Computed values

LDA gives Zn6S3Se2Te in P-4m2 a mean electron mass of 0.12 m_e. GFN1-xTB (tight binding) gives InB3N4 in P-43m (P = 12 GPa) a volume of 7.9 Å³/atom. r2SCAN+rVV10 predicts that Mo2S2SeTe in P3m1 has a density of 6.313 g/cm³, a mean distance to the nearest neighbour of 2.513 Å, a lattice constant a of 3.321 Å, a lattice constant c of 12.73 Å and a mean distance from the Mo site to its 6 nearest neighbours of 2.532 Å. PBEsol gives CsKBr2 in R-3m (at 3 GPa) a static permittivity of 4.7. PBEsol predicts that Sc3SbSe2 in Immm (P = 0.5 GPa) has a volume of 21.1 Å³/atom. PBEsol gives Ga7P4As2Sb in R3m an energy of formation of -0.30 eV/atom. optB88-vdW predicts that SrCu2GaSn intermetallic in Imm2 has a density of states within about 0.2 eV of the Fermi level of 0.510 states/eV per atom. r2SCAN gives the gold chromium oxide Au2CrO2 in P-3m1 ((0001) in-plane biaxial strain of +1%, no out-of-plane cell relaxation) (remark: without LO-TO splitting) a top optical phonon of 563 cm-1. MGGAC gives WC-type TaC in P-6m2 (+3.38% shear strain between [11-20] and [1-100]) a density of states within about 0.2 eV of the Fermi level of 0.794 states/eV per atom and a mean Fermi velocity of 3.726 10⁵ m/s. MACE-MPA-0 (machine-learned potential) gives the scandium zirconium tin carbide ScZrSnC in P6_3mc an elastic constant C44 of 76.50 GPa, a Poisson's ratio (Hill average) of 0.238, a longitudinal speed of sound in a polycrystal of 5.990 km/s, a transverse speed of sound in a polycrystal of 3.511 km/s and an elastic Debye temperature of 442.2 K. r2SCAN predicts that SrYSi in I4/mmm has a density of 3.761 g/cm³, a mean distance to the nearest neighbour of 3.163 Å, a lattice constant a of 4.656 Å, a lattice constant c of 16.67 Å and a mean distance from the Si site to its 10 nearest neighbours of 3.336 Å. r2SCAN gives Cs2AcLaTeS3 in Pm a static permittivity of 12.7. r2SCAN+rVV10 gives CaPtNiGa2 in I-4m2 a volume of 17.3 Å³/atom. PET-OMAD-S (machine-learned potential) gives the palladium platinum arsenide PdPt3As8 in R-3 a bulk modulus of 136 GPa. PET-OMAD-S (machine-learned potential) predicts that ordered Sc0.5In0.5N in R-3m has a volume of 11.8 Å³/atom. SevenNet-0 (machine-learned potential) predicts that Ga4Al3PAs6 in R3m (uniaxially strained by -1.5% along [0001]) has an energy relative to the unstrained cell of 1.517 meV/atom and a uniaxial stress, positive in tension of -1.391 GPa.